Simulation summary

Q: What does HSE06@PBE give for a 2D sheet of CdI2-type tin diselenide (1L)?
A: The calculated smallest direct gap is 1.811 eV.
Experiment gives bulk SnSe2 (CdI2 type (C6), P-3m1) a smallest direct gap of 1.62 eV (direct transition, optical absorption).

Task: estimate the PBE result for a neutral Ti vacancy (3-fold site) in MnNiTi2O6 (R3) (40-atom cell, from the pure elements).
Answer: formation energy 6.19 eV

Task: estimate the AM05 result for soda niter (sodium nitrate) (remark: doubtful: it includes the strain energy of another functional's geometry).
Answer: formation energy -0.99 eV per atom
Measurements on it find a formation enthalpy of -467.85 kJ/mol, or -0.96979 eV/atom (298 K).

Task: estimate the HSE06@PBE result for Rb2BrI (P4/mmm).
Answer: calculated band gap 4.37 eV

Task: estimate the PBEsol result for Mg₂In₃AlO₈ (#166).
Answer: volume 12.0 Å³ per atom

Task: estimate the r2SCAN result for Ga substituting for Si in LaPt₃Si (#25) (substitution level 1/6).
Answer: substitution energy 0.65 eV

Task: estimate the PBE result for NiSnAs2 (R3m).
Answer: lattice constant a 3.984 Å, lattice constant c 20.47 Å, density 5.793 g/cm³, mean distance to the nearest neighbour 2.411 Å and shortest distance between two atoms 2.317 Å

Q: What does PBE give for a (112̄0)-oriented PdNiBiSb surface (#156) (film thickness 6.2 Å)?
A: The density of states within about 0.2 eV of the Fermi level is 0.754 states/eV per atom.

Task: estimate the r2SCAN result for W₂Mo (#139).
Answer: calculated band gap 0.00 eV

Task: estimate the HSE06@PBE result for a (112̄0)-oriented MgZnSSe surface (#156) (film thickness 4.0 Å).
Answer: electron affinity 3.04 eV

Task: estimate the SCAN result for Al substituting for Si (next to 4 Si) in ordered Si₀.₅Ge₀.₃₇₅Sn₀.₁₂₅ (#156) (25% Al substitution).
Answer: density of states within about 0.4 eV of the Fermi level 0.234 states/eV per atom

Q: What does r2SCAN give for a neutral Hf vacancy in C15 HfZn2 (Fd-3m) (24-atom cell, Hf-rich)?
A: The formation energy is 1.53 eV.

Task: estimate the AM05 result for a sheet of HfTiTe4.
Answer: density of states within about 0.4 eV of the Fermi level 0.368 states/eV per atom

Q: What does LDA give for InAuCuSb (P3m1)?
A: The density of states within about 0.2 eV of the Fermi level is 0.337 states/eV per atom and the mean Fermi velocity is 9.526 10⁵ m/s.

Task: estimate the PBE+D3(BJ) result for Bi substituting for Se in CdI2-type platinum diselenide (substitution level 1/18).
Answer: substitution energy 0.29 eV

Q: What does HSE06 give for a (110)-oriented CsCl-type cesium hydride surface (#221) (film thickness 5.4 Å)?
A: The calculated smallest direct gap is 3.464 eV.
As measured, CsH (Fm-3m) has a band gap of 4.4 eV (at zero pressure).

Task: estimate the LAK result for a (100)-oriented B₃NP₂ surface (#44) (film thickness 6.0 Å) (remark: doubtful: it includes the strain energy of another functional's geometry).
Answer: surface energy 1.18 J/m²

Q: What does PBEsol give for a neutral Ga vacancy in CuGaI4 (I-4) (30-atom cell, from the pure elements)?
A: The formation energy is 3.18 eV.

Task: estimate the optB86b-vdW result for a 2D sheet of BiSbTe₃ (#160) (3-layer) (remark: doubtful).
Answer: electron affinity 4.51 eV

Task: estimate the MACE-MPA-0 (machine-learned potential) result for AlInGa₂O₆ (#146).
Answer: transverse speed of sound in a polycrystal 3.745 km/s and elastic Debye temperature 571.5 K

Q: What does PBE give for a (110) film of LiAg2Ge (about 9 Å thick, with In for the outermost Ag)?
A: The density of states within about 0.2 eV of the Fermi level is 0.268 states/eV per atom.

Q: What does r2SCAN give for Sn substituting for Ru in LaSc₂RuO₆ (#146) (substitution level 1/4)?
A: The net spin moment of the cell is 2 μB and the largest spin moment on one atom is 0.425 μB.

Task: estimate the PBE result for the (110) surface of TaCo2Al (P4/mmm) (3.9 Å film) (remark: doubtful: it includes the strain energy of another functional's geometry).
Answer: surface energy 2.35 J/m²

Task: estimate the PBEsol result for the (110) face of sodium metathioborate (NaBS₂) (#14) (film thickness 8.5 Å).
Answer: mean distance to the nearest neighbour 1.999 Å, distance between the film's outermost nuclei 6.014 Å and shortest distance between two atoms 1.656 Å